Computed values

Compound	Theory	Remark	Result
F-43m CdS(110) on Pm-3m BaZrO3(110)	r2SCAN+rVV10 with HSE06 band edges	-	ΔEv (CdS relative to BaZrO3) 1.28 eV; ΔEc (CdS relative to BaZrO3) -1.29 eV
rhombohedral MoS2(0001) covered by orthorhombic Ni2Si(101)	r2SCAN+rVV10	this method failed a lab check: work of separation	interfacial work of separation 1.12 J/m^2
Ag on top of O-terminated diamond(001)	r2SCAN with HSE06 band edges	this method failed its lab check	ΦBn 2.34 eV; ΦBp 2.96 eV
monolayer SnSe2 stacked on monolayer MgAl2S4	r2SCAN+rVV10 with HSE06 band edges	-	ΔEc (SnSe2 relative to MgAl2S4) -2.126 eV